Computed values

harmonic transition-state theory on r2SCAN+rVV10//rev-vdW-DF2 run on the reaction SiHOC(CF3)(CHC(CF3)(O))* → hfac* + SiH* on Rh(100), hfac: hexafluoroacetylacetonate (remark: the same calculation in rev-vdW-DF2 missed its lab check on barriers) finished: decadic logarithm of the forward rate coefficient in s⁻¹ at 200 °C = 8.2, decadic logarithm of the forward rate coefficient in s⁻¹ at 300 °C = 9.0, decadic logarithm of the forward rate coefficient in s⁻¹ at 400 °C = 9.6, log10 of the backward rate constant in site⁻¹ s⁻¹ at 300 °C and unit coverages = 4.6
harmonic transition-state theory on rev-vdW-DF2 run on the reaction Ru(acac)2(CO)2* → Ru(acac)2(CO)* + CO* on Ru(10-15) precovered with 4.1 CH3 per nm², 1.69 nm² cell, acac: acetylacetonate (remark: this method missed its lab check on clean surfaces' barriers; may be too fast, as any rise to the separated fragments isn't counted) finished: decadic logarithm of the forward rate coefficient in s⁻¹ at 200 °C = 9.5, decadic logarithm of the forward rate coefficient in s⁻¹ at 300 °C = 10.1, decadic logarithm of the forward rate coefficient in s⁻¹ at 400 °C = 10.6
harmonic transition-state theory on r2SCAN+rVV10//rev-vdW-DF2 run on Si2H6* + F* → SiH3SiH2* + HF* on the Si-terminated HfSi(210) surface (b < c < a) (remark: the same calculation in rev-vdW-DF2 missed its lab check on barriers; an adsorbate has partly split; only an estimate, as no saddle converged) finished: log₁₀(k_1/s⁻¹), forward step, per site with θ = 1 for each adsorbed reactant, T = 200 °C = -3.5, log₁₀(k_1/s⁻¹), forward step, per site with θ = 1 for each adsorbed reactant, T = 300 °C = -0.6, log₁₀(k_1/s⁻¹), forward step, per site with θ = 1 for each adsorbed reactant, T = 400 °C = 1.4, log10 of the backward rate constant in site⁻¹ s⁻¹ at 300 °C and unit coverages = 8.9
harmonic transition-state theory on r2SCAN+rVV10//rev-vdW-DF2 run on Ti(CH3)Cl3* + SiI3* → Ti(CH3)Cl2* + SiClI3* step on the (0001) surface of Ti5Si3 with mixed Si/Ti termination (remark: the same calculation in rev-vdW-DF2 missed its lab check on barriers; run without spin, with rev-vdW-DF2's change with spin added; the program warned about an electronic state; only an estimate, as no saddle converged) finished: log₁₀(k_1/s⁻¹), forward step, per site with θ = 1 for each adsorbed reactant, T = 200 °C = -6.9, log₁₀(k_1/s⁻¹), forward step, per site with θ = 1 for each adsorbed reactant, T = 300 °C = -3.5, log₁₀(k_1/s⁻¹), forward step, per site with θ = 1 for each adsorbed reactant, T = 400 °C = -1.1
harmonic transition-state theory on rev-vdW-DF2 run on dissociation of adsorbed H2 into 2 adsorbed H on Al-terminated Al3Ti(110) precovered with I at 8.6 atoms/nm², 1.4 nm² surface supercell (remark: this method missed its lab check on clean surfaces' barriers; the surface itself rearranges; the layer rearranges into a lower form than its reference; the layer has a lower arrangement that the search missed; counts from the reactant's rearranged layer; the top may be too high, as its layer is in a higher form than the reactant's; the search may have missed a lower arrangement of the layer; may include a further rebuilding of the surface; a lower path may have been missed; DFT didn't follow the whole path) finished: decadic logarithm of the forward rate coefficient in s⁻¹ at 200 °C = -4.3, decadic logarithm of the forward rate coefficient in s⁻¹ at 300 °C = -1.8, decadic logarithm of the forward rate coefficient in s⁻¹ at 400 °C = -0.1
harmonic transition-state theory on RPBE//rev-vdW-DF2 run on the reaction AlH3I* → AlH2I* + H* on Al/Cu-terminated η2-CuAl(001) (axes b < c < a) finished: decadic logarithm of the forward rate coefficient in s⁻¹ at 200 °C = 5.2, decadic logarithm of the forward rate coefficient in s⁻¹ at 300 °C = 6.6, decadic logarithm of the forward rate coefficient in s⁻¹ at 400 °C = 7.6, log10 of the backward rate constant in site⁻¹ s⁻¹ at 300 °C and unit coverages = 7.7
harmonic transition-state theory on rev-vdW-DF2 run on the reaction Mo((CH3)3CN)2(NH2)* → Mo((CH3)3CN)(NH2)* + (CH3)3CN* on Mo/N-terminated β-Mo2N(001) (remark: this method missed its lab check on barriers; the program warned about an electronic state; only an estimate, as no saddle converged) finished: decadic logarithm of the forward rate coefficient in s⁻¹ at 200 °C = 3.9, decadic logarithm of the forward rate coefficient in s⁻¹ at 300 °C = 5.6, decadic logarithm of the forward rate coefficient in s⁻¹ at 400 °C = 6.7, log10 of the backward rate constant in site⁻¹ s⁻¹ at 300 °C and unit coverages = 3.4
harmonic transition-state theory on r2SCAN+rVV10//rev-vdW-DF2 run on the reaction Al(CH3)2ClF* → Al(CH3)2F* + Cl* on Al-terminated D023-ZrAl3(110) (remark: the same calculation in rev-vdW-DF2 missed its lab check on barriers; the barrier may be too low, as DFT didn't follow the whole path) finished: decadic logarithm of the forward rate coefficient in s⁻¹ at 200 °C = 6.6, decadic logarithm of the forward rate coefficient in s⁻¹ at 300 °C = 7.6, decadic logarithm of the forward rate coefficient in s⁻¹ at 400 °C = 8.3, log10 of the backward rate constant in site⁻¹ s⁻¹ at 300 °C and unit coverages = 6.6
harmonic transition-state theory on optB88-vdW//rev-vdW-DF2 run on the reaction MoO2Br2* → MoO2Br* + Br* on Mo(110) precovered with 14.3 Al per nm², 1.12 nm² cell (remark: the same calculation in rev-vdW-DF2 missed its lab check on clean surfaces' barriers; an adsorbed state may be short-lived; it may split as it lands; may be too fast, as any rise to the separated fragments isn't counted) finished: decadic logarithm of the forward rate coefficient in s⁻¹ at 200 °C = 10.8, decadic logarithm of the forward rate coefficient in s⁻¹ at 300 °C = 11.1, decadic logarithm of the forward rate coefficient in s⁻¹ at 400 °C = 11.3
harmonic transition-state theory on rev-vdW-DF2 run on loss of one H atom from adsorbed CH3CHO to the surface, forming CH3CO* and H*, on Al-terminated NiAl(100) (remark: this method missed its lab check on barriers) finished: decadic logarithm of the forward rate coefficient in s⁻¹ at 200 °C = 8.2, decadic logarithm of the forward rate coefficient in s⁻¹ at 300 °C = 9.1, decadic logarithm of the forward rate coefficient in s⁻¹ at 400 °C = 9.8, log10 of the backward rate constant in site⁻¹ s⁻¹ at 300 °C and unit coverages = 5.3, log10 of the reactive sticking probability at 300 °C = 0.0
harmonic transition-state theory on r2SCAN+rVV10//rev-vdW-DF2 run on the reaction Al(N(CH3)2)3* → Al(N(CH3)2)2* + N(CH3)2* on Al-terminated RuAl(100) precovered with 14.9 Al per nm², 1.61 nm² cell (remark: the same calculation in rev-vdW-DF2 missed its lab check on clean surfaces' barriers; the surface itself rearranges; the layer is metastable; may be too fast, as any rise to the separated fragments isn't counted) finished: decadic logarithm of the forward rate coefficient in s⁻¹ at 200 °C = 4.6, decadic logarithm of the forward rate coefficient in s⁻¹ at 300 °C = 6.1, decadic logarithm of the forward rate coefficient in s⁻¹ at 400 °C = 7.2
harmonic transition-state theory on rev-vdW-DF2 run on splitting of surface-bound C2H6 into surface-bound C2H5 and one hydrogen adatom on the molybdenum/silicon-terminated (110) face of tetragonal MoSi2 (remark: this method missed its lab check on barriers) finished: decadic logarithm of the forward rate coefficient in s⁻¹ at 200 °C = 3.5, decadic logarithm of the forward rate coefficient in s⁻¹ at 300 °C = 5.0, decadic logarithm of the forward rate coefficient in s⁻¹ at 400 °C = 6.1, log10 of the backward rate constant in site⁻¹ s⁻¹ at 300 °C and unit coverages = 8.8, log10 of the reactive sticking probability at 300 °C = -6.7